{"formula": "Ra₂YbB₆O₁₂", "sg": "R-3, no. 148", "xc": "DFT (r2SCAN)", "Bader partial charge averaged over Ra sites [e]": 1.71, "Bader partial charge averaged over Yb sites [e]": 1.73, "Bader partial charge averaged over B sites [e]": 2.41, "Bader partial charge averaged over O sites [e]": -1.63}
{"formula": "BaPd₂Zn", "sg": "Pmmn, no. 59", "xc": "DFT (r2SCAN)", "Bader partial charge averaged over Ba sites [e]": 1.25, "Bader partial charge averaged over Pd sites [e]": -0.71, "Bader partial charge averaged over Zn sites [e]": 0.17}
{"formula": "Li₂TlInTe₄", "sg": "I-4, no. 82", "xc": "r2SCAN+rVV10", "Bader partial charge averaged over Li sites [e]": 0.87, "Bader partial charge averaged over Tl sites [e]": 0.49, "Bader partial charge averaged over In sites [e]": 0.85, "Bader partial charge averaged over Te sites [e]": -0.77}
{"formula": "Rh₃Bi₂S₂", "sg": "R-3m, no. 166", "xc": "DFT (r2SCAN)", "Bader partial charge averaged over Rh sites [e]": -0.09, "Bader partial charge averaged over Bi sites [e]": 0.76, "Bader partial charge averaged over S sites [e]": -0.62}
{"formula": "WCrMnGa", "sg": "F-43m, no. 216", "xc": "DFT (r2SCAN)", "Bader partial charge averaged over W sites [e]": -0.19, "Bader partial charge averaged over Cr sites [e]": 0.37, "Bader partial charge averaged over Mn sites [e]": -0.06, "Bader partial charge averaged over Ga sites [e]": -0.12}
{"formula": "Nb₁₀C₇", "sg": "C2/m, no. 12", "xc": "DFT (r2SCAN)", "Bader partial charge averaged over Nb sites [e]": 1.34, "Bader partial charge averaged over C sites [e]": -1.92}
{"formula": "TlSr₂AtO₆", "sg": "R3, no. 146", "xc": "DFT (r2SCAN)", "Bader partial charge averaged over Tl sites [e]": 1.60, "Bader partial charge averaged over Sr sites [e]": 1.64, "Bader partial charge averaged over At sites [e]": 2.73, "Bader partial charge averaged over O sites [e]": -1.27}
{"formula": "MnNi₈", "sg": "I4/mmm, no. 139", "xc": "DFT (r2SCAN)", "Bader partial charge averaged over Mn sites [e]": 0.69, "Bader partial charge averaged over Ni sites [e]": -0.09}
{"formula": "MgIn₆Sn₅", "sg": "Cmmm, no. 65", "xc": "DFT (r2SCAN)", "Bader partial charge averaged over Mg sites [e]": 1.41, "Bader partial charge averaged over In sites [e]": -0.05, "Bader partial charge averaged over Sn sites [e]": -0.23}
{"formula": "Ti₅Rh", "sg": "Cmmm, no. 65", "xc": "DFT (r2SCAN)", "Bader partial charge averaged over Ti sites [e]": 0.43, "Bader partial charge averaged over Rh sites [e]": -2.17}
{"formula": "Y₅Ir₄Si₁₀", "sg": "P4/mbm, no. 127", "xc": "DFT (r2SCAN)", "Bader partial charge averaged over Y sites [e]": 1.71, "Bader partial charge averaged over Ir sites [e]": -2.08, "Bader partial charge averaged over Si sites [e]": -0.02}
{"formula": "Ta3Al5", "sg": "Cmmm", "xc": "DFT (r2SCAN)", "Bader partial charge averaged over Ta sites [e]": -0.58, "Bader partial charge averaged over Al sites [e]": 0.35}
{"formula": "CeHO", "sg": "R-3m, no. 166", "xc": "DFT (r2SCAN)", "Bader partial charge averaged over Ce sites [e]": 2.03, "Bader partial charge averaged over O sites [e]": -1.35, "Bader partial charge averaged over H sites [e]": -0.68}
{"formula": "Y6ZnSb2", "sg": "P-62m", "xc": "r2SCAN+rVV10", "Bader partial charge averaged over Y sites [e]": 1.18, "Bader partial charge averaged over Zn sites [e]": -2.62, "Bader partial charge averaged over Sb sites [e]": -2.24}
{"formula": "K₃Tm₂BiSe₆", "sg": "C2/m, no. 12", "xc": "r2SCAN+rVV10", "Bader partial charge averaged over K sites [e]": 0.80, "Bader partial charge averaged over Tm sites [e]": 1.92, "Bader partial charge averaged over Bi sites [e]": 1.21, "Bader partial charge averaged over Se sites [e]": -1.24}
{"formula": "La₁₂Co₅Zn", "sg": "Immm, no. 71", "xc": "DFT (r2SCAN)", "Bader partial charge averaged over La sites [e]": 0.72, "Bader partial charge averaged over Co sites [e]": -1.43, "Bader partial charge averaged over Zn sites [e]": -1.51}
{"formula": "Li₃Cr₂TiSe₆", "sg": "C2/m, no. 12", "xc": "DFT (r2SCAN)", "Bader partial charge averaged over Li sites [e]": 0.90, "Bader partial charge averaged over Cr sites [e]": 1.29, "Bader partial charge averaged over Ti sites [e]": 1.64, "Bader partial charge averaged over Se sites [e]": -1.15}
{"formula": "ZnSnP₂O₇", "sg": "P-1, no. 2", "xc": "DFT (r2SCAN)", "Bader partial charge averaged over Zn sites [e]": 1.42, "Bader partial charge averaged over Sn sites [e]": 1.54, "Bader partial charge averaged over P sites [e]": 3.88, "Bader partial charge averaged over O sites [e]": -1.53}
{"formula": "Cs₃Pb₂(CO₃)₃I", "sg": "C2/m, no. 12", "xc": "DFT (r2SCAN)", "Bader partial charge averaged over Cs sites [e]": 0.90, "Bader partial charge averaged over Pb sites [e]": 1.37, "Bader partial charge averaged over C sites [e]": 2.32, "Bader partial charge averaged over O sites [e]": -1.29, "Bader partial charge averaged over I sites [e]": -0.74}
{"formula": "FrYTe₄", "sg": "P4/nbm, no. 125", "xc": "r2SCAN+rVV10", "Bader partial charge averaged over Fr sites [e]": 0.78, "Bader partial charge averaged over Y sites [e]": 1.82, "Bader partial charge averaged over Te sites [e]": -0.65}
{"formula": "MnSn₃S₆", "sg": "P2₁/m, no. 11", "xc": "DFT (r2SCAN)", "Bader partial charge averaged over Mn sites [e]": 1.28, "Bader partial charge averaged over Sn sites [e]": 1.49, "Bader partial charge averaged over S sites [e]": -0.96}
{"formula": "o-MgB₁₂C₂", "xc": "DFT (r2SCAN)", "Bader partial charge averaged over Mg sites [e]": 1.74, "Bader partial charge averaged over B sites [e]": 0.16, "Bader partial charge averaged over C sites [e]": -1.81}
{"formula": "Ac₂Fe₂Ge₂C", "sg": "C2/m, no. 12", "xc": "DFT (r2SCAN)", "Bader partial charge averaged over Ac sites [e]": 1.70, "Bader partial charge averaged over Fe sites [e]": 0.19, "Bader partial charge averaged over Ge sites [e]": -1.12, "Bader partial charge averaged over C sites [e]": -1.54}
{"formula": "KSbCl₄", "sg": "C2/c, no. 15", "xc": "r2SCAN+rVV10", "Bader partial charge averaged over K sites [e]": 0.87, "Bader partial charge averaged over Sb sites [e]": 1.64, "Bader partial charge averaged over Cl sites [e]": -0.63}